r2SCAN meta-GGA run on monoclinic P21/c phase of Hf₀.₅Zr₀.₅O₂ with 3.12 cat.% Mg, a compensating O-vacancy site fraction of 1.56% and an uncompensated one of 3.12%, stress-free, one quasi-random Zr16Hf15MgO61 cell (remark: not checked against measurements) finished: mean static dielectric constant at fixed strain = 19.0, average ion-clamped dielectric constant ε∞ = 5.11, minimum principal static dielectric constant (clamped, constant strain) = 15.7, middle principal static relative permittivity at fixed strain = 19.7, highest principal component of the static clamped-strain permittivity = 21.6
r2SCAN meta-GGA run on polar orthorhombic (Pca21) Hf₀.₅Zr₀.₅O₂ with Gd on 6.25% of the cation sites and compensating vacancies on 1.56% of the O sites, stress-free, one quasi-random Hf15Zr15Gd2O63 cell finished: mean static dielectric constant at fixed strain = 23.8, εa at fixed strain (static, long axis) = 20.5, static dielectric tensor component ε22 at constant strain = 25.2, εcc(0) at fixed strain, c being the polar axis = 25.7
r²SCAN+rVV10 run on monoclinic (P21/c) ZrO2 with C on 3.12% of the cation sites, stress-free, one quasi-random Zr31CO64 cell finished: mean static dielectric constant at fixed strain = 18.9, minimum principal static dielectric constant (clamped, constant strain) = 16.1, middle principal static relative permittivity at fixed strain = 19.9, highest principal component of the static clamped-strain permittivity = 20.8
DFT (PBEsol) run on rutile phase of TiO₂, (100) film strained 50% of the way to the lattice of WO2, space group C2, the ideal rutile cell's axes, single domain at 0 K and fixed strain (remark: the same calculation in r2SCAN+rVV10 missed its lab check; undoped rutile TiO2 comes out much too soft) finished: average total (electronic + ionic) dielectric constant = 207, static dielectric constant perpendicular to the film = 136, static εr (E ∥ a) = 136, b-axis static dielectric constant = 205, total (ionic + electronic) dielectric constant in the c direction = 280
DFT (PBEsol) run on monoclinic HfO₂ (P21/c) missing 3.12% of its O atoms, with the resulting vacancies uncompensated, clamped to the polar phase's (111) plane at +2% biaxial strain, in its own lowest orientation, Hf32O62 cell (remark: not checked against measurements) finished: mean static dielectric constant at fixed strain = 19.7, clamped out-of-plane static dielectric constant, long axis tilted ~55° and 2-fold axis ~55° from the film normal, the normal lying within the obtuse angle = 20.3, average ion-clamped dielectric constant ε∞ = 5.66, minimum principal static dielectric constant (clamped, constant strain) = 16.3, middle principal static relative permittivity at fixed strain = 21.2, highest principal component of the static clamped-strain permittivity = 21.5
r²SCAN+rVV10 run on vacancy-compensated Ca-doped HfO₂ (monoclinic, P21/c) with 3.12% Ca on cation sites and 1.56% vacancies on O sites, clamped to the polar phase's (001) plane at -1% biaxial strain, in its own lowest orientation, one quasi-random Hf31CaO63 cell (remark: not checked against measurements) finished: mean static dielectric constant at fixed strain = 16.6, static κ normal to the film at fixed strain, long axis out-of-plane, 2-fold axis in-plane = 14.4, average ion-clamped dielectric constant ε∞ = 4.55, minimum principal static dielectric constant (clamped, constant strain) = 14.0, middle principal static relative permittivity at fixed strain = 17.7, highest principal component of the static clamped-strain permittivity = 18.3
DFT-LDA run on Mg-doped tetragonal (P42/nmc) ZrO₂ with Mg on 3.12% of cation sites and compensating vacancies on 1.56% of O sites, clamped to the polar phase's (001) plane at -3% biaxial strain, in its own lowest orientation, one quasi-random Zr31MgO63 cell (remark: the same calculation in r2SCAN+rVV10 missed its lab check) finished: mean static dielectric constant at fixed strain = 32.9, static εr normal to the film (constant strain, C4 axis along the film normal) = 20.5, minimum principal static dielectric constant (clamped, constant strain) = 20.5, middle principal static relative permittivity at fixed strain = 36.6, highest principal component of the static clamped-strain permittivity = 41.7
r²SCAN+rVV10 with PBEsol's Born charges and ε∞ run on rutile phase of TiO₂, (001) film at -3% biaxial strain, space group P42/mnm, the ideal rutile cell's axes a ≤ b, single domain at 0 K and fixed strain (remark: this method missed its lab check; undoped rutile TiO2 comes out much too soft) finished: average total (electronic + ionic) dielectric constant = 183, static dielectric constant perpendicular to the film = 239, static εr (E ∥ a) = 155, b-axis static dielectric constant = 155, total (ionic + electronic) dielectric constant in the c direction = 239